According to DFT-r2SCAN, a Zn atom (bonded to 3 O; 3.12 Å from the defect) at an O vacancy (charge +2; the missing O was bonded to 1 In, 1 Ga and 1 Zn; nearest metals In at 1.8 Å, Zn at 2.1 Å, Ga at 2.5 Å, Zn at 2.8 Å and Zn at 3.1 Å) in amorphous InGaZnO4 of low density (5.24 g/cm³) (remark: such values missed their lab check; a learned potential made the glass; includes a lasting rearrangement of the glass) has a quadrupole coupling C_Q of ⁶⁷Zn of 41.6 MHz and a field-gradient asymmetry η of 0.78.